First-principles data

HSE06 (relaxed in HSE06) run on F on O's site in amorphous In-Ga-Zn oxide (In:Ga:Zn = 4:2:3), at an O site originally bonded to Ga at 1.83 Å, Zn at 2.03 Å, In at 2.18 Å (remark: a learned potential made the glass; not checked against measurements; one site in one model) finished: Fermi level, counted upwards from the conduction band minimum, at which the ion takes two electrons and parts into a neutral O vacancy and a distant ion (charge +1) = 0.74 eV
r2SCAN meta-GGA run on substitutional Cl at the O site in a-InGaZnO with In:Ga:Zn = 2:3:1, site: O, original bonds: O–Ga 1.84 Å, O–Ga 1.85 Å, O–In 2.16 Å (remark: a learned potential made the glass; not checked against measurements; one site in one model) finished: Fermi level, counted upwards from the conduction band minimum, at which the ion takes two electrons and parts into a neutral O vacancy and a distant ion (charge +1) = 0.21 eV
r2SCAN meta-GGA run on substitutional F at the O site in a-InGaZnO with In:Ga:Zn = 1:2:1, site: O, original bonds: O–Zn 1.87 Å, O–Zn 1.91 Å, O–In 1.99 Å (remark: a learned potential made the glass; not checked against measurements; one site in one model) finished: Fermi level, counted upwards from the conduction band minimum, at which the ion takes two electrons and parts into a neutral O vacancy and a distant ion (charge +1) = 0.33 eV
r2SCAN meta-GGA run on F on O's site in amorphous InGaZnO4, at an O site originally bonded to Ga at 1.91 Å, In at 2.14 Å, In at 2.26 Å, In at 2.33 Å (remark: a learned potential made the glass; not checked against measurements; one site in one model) finished: Fermi level, counted upwards from the conduction band minimum, at which the ion takes two electrons and parts into a neutral O vacancy and a distant ion (charge +1) = 1.20 eV
HISS run on single Cl-for-O substitution in amorphous-phase Ga2O3, O site, first coordination shell in the undefected structure: 3 Ga at 1.79, 1.86, 1.98 Å (remark: a learned potential made the glass; not checked against measurements; one site in one model) finished: Fermi level, counted upwards from the conduction band minimum, at which the ion takes two electrons and parts into a neutral O vacancy and a distant ion (charge +1) = -0.59 eV
HSE06 hybrid DFT run on substitutional fluorine impurity (F_O) in an amorphous oxide of Ga and Zn in the atomic ratio 2:1, O site, first coordination shell in the undefected structure: 3 Ga at 1.86, 1.92, 2.02 Å (remark: a learned potential made the glass; not checked against measurements; one site in one model) finished: Fermi level, counted upwards from the conduction band minimum, at which the ion takes two electrons and parts into a neutral O vacancy and a distant ion (charge +1) = 0.30 eV
r2SCAN meta-GGA run on substitutional F at the O site in a-InGaZnO with In:Ga:Zn = 1:3:6, per-site values, averaged (remark: a learned potential made the glass; not checked against measurements; some of the neutral vacancies are shallow in r2SCAN, and may ionise in a larger cell) finished: Fermi level, counted upwards from the conduction band minimum, at which the ion takes two electrons and parts into a neutral O vacancy and a distant ion (charge +1) = 0.52 eV
r2SCAN meta-GGA run on substitutional F at the O site in a-InGaZnO with In:Ga:Zn = 5:1:3, O site coordinated by one Ga (1.92 Å), one Zn (2.14 Å) and two In (2.26, 2.28 Å) in the pristine host (remark: a learned potential made the glass; not checked against measurements; one site in one model) finished: Fermi level, counted upwards from the conduction band minimum, at which the ion takes two electrons and parts into a neutral O vacancy and a distant ion (charge +1) = 0.96 eV
HISS run on substitutional fluorine impurity (F_O) in an amorphous oxide of In and Ga in the atomic ratio 1:2, site: O, original bonds: O–Ga 1.94 Å, O–Ga 1.97 Å, O–In 2.19 Å (remark: a learned potential made the glass; not checked against measurements; one site in one model) finished: Fermi level, counted upwards from the conduction band minimum, at which the ion takes two electrons and parts into a neutral O vacancy and a distant ion (charge +1) = 0.54 eV
HSE06 hybrid DFT run on substitutional F at the O site in a-InGaZnO with In:Ga:Zn = 1:3:2, site: O, original bonds: O–Ga 1.84 Å, O–Ga 1.85 Å, O–Zn 1.99 Å (remark: a learned potential made the glass; not checked against measurements; one site in one model; it settled at another place or with other bonds) finished: Fermi level, counted upwards from the conduction band minimum, at which the ion takes two electrons and parts into a neutral O vacancy and a distant ion (charge +1) = 0.31 eV
r2SCAN meta-GGA run on substitutional chlorine impurity (Cl_O) in an amorphous oxide of In and Zn in the atomic ratio 5:1, O site, first coordination shell in the undefected structure: 3 In at 2.04, 2.07, 2.11 Å (remark: a learned potential made the glass; not checked against measurements; one site in one model; it settled at another place or with other bonds) finished: Fermi level, counted upwards from the conduction band minimum, at which the ion takes two electrons and parts into a neutral O vacancy and a distant ion (charge +1) = 1.26 eV
r2SCAN meta-GGA run on substitutional fluorine impurity (F_O) in an amorphous oxide of In and Zn in the atomic ratio 2:1, in place of an O atom that was bonded to four In atoms at 2.07, 2.15, 2.23 and 2.52 Å (remark: a learned potential made the glass; not checked against measurements; one site in one model) finished: Fermi level, counted upwards from the conduction band minimum, at which the ion takes two electrons and parts into a neutral O vacancy and a distant ion (charge +1) = 0.84 eV
DD-PBE0 run on substitutional chlorine impurity (Cl_O) in an amorphous oxide of In and Ga in the atomic ratio 2:1, site: O, original bonds: O–Ga 1.86 Å, O–Ga 1.94 Å, O–In 2.26 Å (remark: a learned potential made the glass; not checked against measurements; one site in one model; includes a lasting rearrangement of the glass) finished: Fermi level, counted upwards from the conduction band minimum, at which the ion takes two electrons and parts into a neutral O vacancy and a distant ion (charge +1) = 0.88 eV
HSE06 hybrid DFT run on substitutional F at the O site in a-InGaZnO with In:Ga:Zn = 5:1:6, O site, d(O–Zn) = 1.94, 1.97, 2.03 Å and d(O–In) = 2.10 Å in the defect-free cell (remark: a learned potential made the glass; not checked against measurements; one site in one model) finished: Fermi level, counted upwards from the conduction band minimum, at which the ion takes two electrons and parts into a neutral O vacancy and a distant ion (charge +1) = 1.06 eV
HISS run on Cl on O's site in amorphous In-Ga-Zn oxide (In:Ga:Zn = 1:1:2), at an O site originally bonded to In at 2.04 Å, Zn at 2.07 Å, Zn at 2.10 Å, In at 2.17 Å (remark: a learned potential made the glass; not checked against measurements; one site in one model; includes a lasting rearrangement of the glass) finished: Fermi level, counted upwards from the conduction band minimum, at which the ion takes two electrons and parts into a neutral O vacancy and a distant ion (charge +1) = 0.50 eV
HSE06 hybrid DFT run on substitutional fluorine impurity (F_O) in an amorphous oxide of Ga and Zn in the atomic ratio 1:5, first shell of the O site before the defect is introduced: Ga at 1.84 Å, Zn at 1.96, 2.06 and 2.15 Å (remark: a learned potential made the glass; not checked against measurements; one site in one model) finished: Fermi level, counted upwards from the conduction band minimum, at which the ion takes two electrons and parts into a neutral O vacancy and a distant ion (charge +1) = -0.03 eV